Compound & Space group & Case & Functional & Remark & Result & experiment \\
\hline
CdSn5O6 & Cm & - & MACE-MPA-0+D3(BJ) (machine-learned potential) & - & compression modulus 50 GPa & - \\
ZnAl2O4 spinel & Fd-3m & -2.4% biaxial strain in the (001) plane & r2SCAN & - & ρ$_{calc}$ 4.722 g/cm^3; ⟨d$_{NN}$⟩ 1.892 Å; d$_{min}$(Zn–first shell) 1.934 Å; longest Zn bond length in the first coordination shell 1.934 Å; lattice strain Δd/d$_0$ of the (001) planes 2.617 % & unstrained ZnAl2O4 (gahnite, Fd-3m): density 4.6 g/cm³ (single crystal) \\
rhombohedral ordered MnS$_{0.5}$Se$_{0.5}$ & R$\bar{3}$m & under biaxial strain of +4.5% in the (0001) plane & PBEsol & - & lattice strain Δd/d$_0$ of the (0001) planes -4.097 % & - \\
Cu3AsS4 & Pmn21 & +1.5% biaxial strain in the (001) plane, other dimensions held & PBE & - & strain energy 3.288 meV/atom; avg. in-plane stress (+ = tension) 2.404 GPa & - \\
rhombohedral ScLaBiFeO$_6$ & R3 & +2.4% biaxial strain parallel to (0001), zero out-of-plane strain & PBEsol & - & ⟨d$_{NN}$⟩ 2.095 Å; d$_{min}$(O–first shell) 1.956 Å; longest O bond length in the first coordination shell 2.422 Å & - \\
ScIn2AlO6 & R3 & +3% uniaxial strain along [1-100] & PBEsol & - & strain energy 6.987 meV/atom; uniaxial stress σ (positive in tension) 6.760 GPa & - \\
monoclinic ordered CdS$_{0.5}$Se$_{0.5}$ & Pm & uniaxial strain ε = -0.5% along [100] & PBE & - & m$_h$* (harmonic average over directions) 0.271 m₀ & - \\
tetragonal Cs$_2$PbSnI$_6$ & P4/m & - & PBE & doubtful: it includes the strain energy of another functional's geometry & E$_f$ -1.1 eV atom⁻¹ & - \\